When trigonal Co7PdNi2 (space group #156) is calculated with SevenNet-0 (machine-learned potential), the shear modulus (Hill average) is 63.66 GPa, the Young's modulus (Hill average) is 169.9 GPa, the elastic constant C11 is 256.1 GPa, the elastic constant C12 is 148.1 GPa, the elastic constant C13 is 98.27 GPa and the elastic constant C33 is 337.0 GPa.